LAK on r²SCAN geometries gives an O atom (bonded to 3 In; 3.49 Å from the defect) at an O vacancy (charge 0; the missing O was bonded to 4 In; nearest metals In at 1.8 Å, In at 2.2 Å, In at 2.9 Å, In at 3.0 Å and In at 3.1 Å) in non-crystalline In2O3 (remark: such values missed their lab check; a learned potential made the glass; it may ionize in a larger cell; includes a lasting rearrangement of the glass) a quadrupole coupling C_Q of ¹⁷O of 4.80 MHz.
transition-state theory on r²SCAN-D4//PBE0-D3(BJ) predicts that the gas-phase reaction TaO(OiPr)3 → Ta(O)H(OiPr)2 + Me2CO (remark: not checked against measurements; the saddle lies below the separated products) has a log10 of the high-pressure rate constant in s⁻¹ (200 °C) of -6.2, a log10 of the high-pressure rate constant in s⁻¹ (300 °C) of -2.6 and a log10 of the high-pressure rate constant in s⁻¹ (400 °C) of -0.1.
r²SCAN-D4/SMD//B3LYP-D4 with no outer waters and a literature proton hydration energy predicts that the loss of H⁺ from [MoO(OH)(H2O)4]²⁺ to form [MoO(OH)2(H2O)3]⁺ in aqueous solution (remark: the same calculation in ωB97M-V/SMD missed its lab check; the method's mean absolute error on like measurements is 4.0 log units) has a pKa at 25 °C of -8.2.
PBE0-D3(BJ)//ωB97X-D3(BJ) gives the electron-induced loss of a singly charged bromine cation from gas-phase IrO2Br2 leaving neutral IrO2Br and 2 free electrons (remark: not checked against measurements) a thermochemical threshold energy at 0 K of 12.85 eV.